AgNa2KO2 in #58, wavelength: 248, thickness: 2000, diameter: 50, bias: 3, gap: HSE06, bands: semilocal
functional: a photodiode's simulation (drift-diffusion, with HSE06's gap and AMSET on r2SCAN's bands)
photodiode bandwidth: 0.40 GHz
quantum efficiency at 248 nm: 100 %
bandwidth-efficiency product: 0.40 GHz
saturation current density: 17.3 A/cm²

1T-ZrSe2
functional: a photodiode's simulation (drift-diffusion, with HSE06's gap and AMSET on r2SCAN's bands)
remark: for evenly absorbed light, since the calculation absorbs none
photodiode bandwidth: 1.68 GHz
saturation current density: 858.5 A/cm²

TlSb3S5 in #14
functional: a photodiode's simulation (drift-diffusion, with HSE06's gap and AMSET on r2SCAN's bands)
photodiode bandwidth: 0.43 GHz
bandwidth-efficiency product: 0.43 GHz
saturation current density: 78.7 A/cm²
quantum efficiency at 355 nm: 100 %

NbSe2Cl2 in #2
functional: a photodiode's simulation (drift-diffusion, with HSE06's gap and AMSET on r2SCAN's bands)
photodiode bandwidth: 0.63 GHz
bandwidth-efficiency product: 0.63 GHz
saturation current density: 19.7 A/cm²
quantum efficiency at 355 nm: 100 %

SbSeI in #62
functional: a photodiode's simulation (drift-diffusion, with HSE06's gap and AMSET on r2SCAN's bands)
photodiode bandwidth: 1.52 GHz
bandwidth-efficiency product: 1.52 GHz
saturation current density: 479.3 A/cm²
quantum efficiency at 355 nm: 100 %

Hg4Ag5P8Cl5 in #12
functional: a photodiode's simulation (drift-diffusion, with HSE06's gap and carriers and r2SCAN+rVV10's spectrum)
remark: for evenly absorbed light, since the calculation absorbs none
photodiode bandwidth: 2.91 GHz
saturation current density: 2333.2 A/cm²

GeSi7 in P-43m
functional: a photodiode's simulation (drift-diffusion, with HSE06's gap and carriers and r2SCAN's spectrum)
photodiode bandwidth: 93.75 GHz
bandwidth-efficiency product: 7.90 GHz
saturation current density: 39683.7 A/cm²

orthorhombic CrAg2O4
functional: a photodiode's simulation (drift-diffusion, with HSE06's gap and AMSET on r2SCAN's bands)
photodiode bandwidth: 0.05 GHz
bandwidth-efficiency product: 0.05 GHz
saturation current density: 2.83 A/cm²
quantum efficiency at 248 nm: 100 %

zircon-type ScAsO4 in I41/amd, wavelength: 193, thickness: 1000, diameter: 30, bias: 2, gap: G0W0, bands: semilocal
functional: a photodiode's simulation (drift-diffusion, with G0W0's gap and AMSET on r2SCAN's bands)
remark: for evenly absorbed light, since the calculation absorbs none
photodiode bandwidth: 3.18 GHz
saturation current density: 1756.3 A/cm²

orthorhombic MgSiN2
functional: a photodiode's simulation (drift-diffusion, with HSE06's gap and AMSET on r2SCAN's bands)
remark: for evenly absorbed light, since the calculation absorbs none
photodiode bandwidth: 4.22 GHz
saturation current density: 675.4 A/cm²

orthorhombic Mo2ZrO8
functional: a photodiode's simulation (drift-diffusion, with HSE06's gap and AMSET on r2SCAN's bands)
photodiode bandwidth: 1.41 GHz
bandwidth-efficiency product: 1.41 GHz
saturation current density: 132.2 A/cm²
quantum efficiency at 193 nm: 100 %

In2HgO4 in #227, wavelength: 520, thickness: 2000, diameter: 50, bias: 3, gap: HSE06, bands: semilocal, hole mobility: 20
functional: a photodiode's simulation (drift-diffusion from r2SCAN and HSE06, with an input set by hand)
remark: with an input set by hand
photodiode bandwidth: 9.29 GHz
quantum efficiency at 520 nm: 100 %
bandwidth-efficiency product: 9.29 GHz
saturation current density: 579.8 A/cm²